Computed values

formula	symmetry	theory	result
orthorhombic BaMgPtZn2 intermetallic	Imm2, orthorhombic	r2SCAN	ΔE_f -0.47 eV per atom
orthorhombic Pr2NCl3	Ibam, orthorhombic	r2SCAN	Pr 5d orbital occupancy per atom 1.5; Pr 5d-band center vs. VBM (occupied states) -2.05 eV; N 2p orbital occupancy per atom 4.0; N 2p-band center vs. VBM (occupied states) -0.49 eV; Cl 3p orbital occupancy per atom 5.5; Cl 3p-band center vs. VBM (occupied states) -2.80 eV
LiBa3Ir2O9	P63/mmc	r2SCAN	⟨q_Bader⟩(Li) 0.92 e; ⟨q_Bader⟩(Ba) 1.62 e; ⟨q_Bader⟩(Ir) 2.01 e; ⟨q_Bader⟩(O) -1.09 e
orthorhombic magnesium gallium fluoride MgGaF5	Immm, orthorhombic	r2SCAN	G-modulus 34.9 GPa; tensile modulus 94.1 GPa; Poisson ratio 0.35; D_calc 3.66 g/cc; incompressibility K 99.5 GPa; universal anisotropy 11
tetragonal yttrium silver oxide YAgO	P4/nmm, tetragonal	r2SCAN	silver 4d density of states at the Fermi energy per eV per silver atom 0.009; yttrium 4d density of states at the Fermi energy per eV per yttrium atom 0.079; oxygen 2p density of states at the Fermi energy per eV per oxygen atom 0.016
monoclinic bismuth cadmium iron oxide BiCd2FeO6	P21/c, monoclinic	r2SCAN+U	E above hull 15 meV per atom; D_calc 8.02 g/cc; DFT+SOC formation energy -1.280 eV per atom
tetragonal V2MoRh intermetallic	P4/mmm, tetragonal	r2SCAN	real part of the relative permittivity at 633 nm -8.5; imaginary permittivity ε″ at 633 nm 37
triclinic C16H18Cs2N4O12V2	P-1, triclinic	r2SCAN+rVV10	incompressibility 19 GPa
orthorhombic thallium iron bromide TlFeBr4	Pnna, orthorhombic	r2SCAN+U+rVV10 shifted to the HSE06 gap	static index of refraction (electronic only) 2.07; ion-clamped dielectric constant 4.29; refractive index n (λ = 589 nm) 2.24; Δn (long-wavelength limit) 0.059; double refraction for 589 nm light 0.099; direct absorption edge (α = 1 μm⁻¹) 2.73 eV
orthorhombic barium strontium yttrium oxide BaSrY4O8	Pmc21, orthorhombic	r2SCAN	electron effective mass along a 0.43 m_0; m_e* along b 1.3 m_0; electron effective mass along c 1.3 m_0
MnAu3Ga	Cmcm	r2SCAN	Ga 4p orbital occupancy per atom 2.7; band center ε_4p − E_F of occupied Ga states -4.18 eV
TcBr2	C2/m	r2SCAN+rVV10	G-modulus 9.3 GPa; tensile modulus 24.4 GPa; Poisson ratio 0.31; D_calc 5.30 g/cc; incompressibility K 16.9 GPa; universal anisotropy 8.7
orthorhombic Ca3Rh intermetallic	Pnma, orthorhombic	r2SCAN	worst-axis ρ_0λ 34.7 ×10⁻¹⁶ Ω m²
hexagonal TmPt2Sn intermetallic	P63/mmc, hexagonal	r2SCAN	stiffness coefficient c11 242 GPa; stiffness coefficient c12 135 GPa; stiffness coefficient c13 97.5 GPa; stiffness coefficient c33 206 GPa; stiffness coefficient c44 52.6 GPa
BiAlSbO6	P-31c	r2SCAN	visible transmittance T_vis at a film thickness of 10 nm 74 %; hyperbolic spectral bandwidth Δ(ħω) 0.03 eV; interband ε_2 averaged over 800–2500 nm 0.40
monoclinic Sr4BiAsI2	P2/m, monoclinic	r2SCAN shifted to the HSE06 gap + spin-orbit coupling	n (E ∥ b, λ = 589 nm) 2.73; refractive index at 589 nm normal to the ab plane 2.76; refractive index n_a at 589 nm 2.92